First-principles data

the fourth transition state in the aqueous cleavage of the Si-N bond of Si(NHSiH3)F2-NHSiH3 (a cluster model of silicon nitride) by F⁻, 3 further explicit waters, etchant at 1 mol/L, associative path; at this point: Si-N breaks
functional: B3LYP-D4/C-PCM
r(Si–N_leaving): 2.563 angstrom
modulus of the imaginary frequency ωi: 107 cm-1

α-Al2O3 (No. 167), C at the O position (CO), charge 0, C2 symmetry, atom: the defect's C, with 4 Al as neighbours
functional: r2SCAN
single-atom spring constant k_max along the stiffest direction with all other atoms clamped: 30.1 eV/Å²
on-site force constant along the intermediate principal axis (all other atoms fixed): 16.3 eV/Å²
self-force constant along the softest principal axis with the rest of the lattice frozen: 6.99 eV/Å²

the gas-phase dissociative ionization e⁻ + Rh(hfac)(CO)2 → Rh(CO)2 + hfac⁺ (rearranged) + 2 e⁻, hfac: hexafluoroacetylacetonato
functional: B2GP-PLYP-D3(BJ)//ωB97X-D3(BJ)
remark: not checked against measurements
thermochemical reaction threshold ΔE(0 K): 14.59 eV

amorphous In-Ga-Zn oxide (In:Ga:Zn = 10:1:1), O atom (bonded to 4 In; 3.35 Å from the defect) at an O vacancy holding one H (charge -1; as H on metal; the missing O was bonded to 3 In; nearest metals In at 2.1 Å, In at 2.2 Å, In at 2.3 Å, In at 2.6 Å and In at 3.6 Å)
functional: r2SCAN
remark: not checked against measurements; a learned potential made the glass; it may ionize in a larger cell; metals trap two of the electrons, and in HSE06 such forms are almost never as stable as charge +1; without the cell's charged background, about 0.2 eV higher per unit of positive charge; with the core hole its sign may differ
O 1s binding energy shift in the initial-state approximation, relative to the O mean in the pristine film: 0.07 eV
initial-state oxygen 1s core-electron binding energy minus that of the same atom without the defect: -0.06 eV

c-Si, substitutional Ni (NiSi), charge state -2, S = 1, approximately C_3v symmetry
functional: DD-PBE0 on HSE06 geometries
spin population summed over all Ni atoms: 0.81 electrons
spin population summed over all Si atoms: 1.19 electrons

In-Ga-Zn oxide (amorphous, 3:1:1 metal atomic ratio), In atom (bonded to 5 O; to 6 O without the defect; 3.13 Å from the defect) at interstitial H (charge +1; as a hydroxyl; nearest metals Zn at 2.5 Å, In at 2.7 Å, Zn at 2.7 Å, In at 2.8 Å and Zn at 2.8 Å)
functional: LAK on r²SCAN geometries
remark: such values missed their lab check, which had only other elements; a learned potential made the glass
C_Q(¹¹⁵In): 224 MHz

Si2N2O (No. 36), N vacancy (VN), charge 0, spin 1/2, about C1 symmetry, nucleus: Si with 1 O at 1.62 Å and 2 N at 1.72 to 1.74 Å, with the most spin
functional: DD-PBE0 on HSE06 geometries
remark: a lower, rearranged state exists; the state is in doubt; the isotropic part lacks core polarization
²⁹Si Fermi contact term: -682 MHz
anisotropic HF interaction constant b for ²⁹Si (defined by A∥ = a + 2b): -45.4 MHz

H_O in a-InGaO (In:Ga = 2:1), sample size 17 (sites that can act as electron traps), Fermi level at EC
functional: HISS
remark: a learned potential made the glass; not checked against measurements
sites stable in the +1 charge state, as a share of all sites: 100 %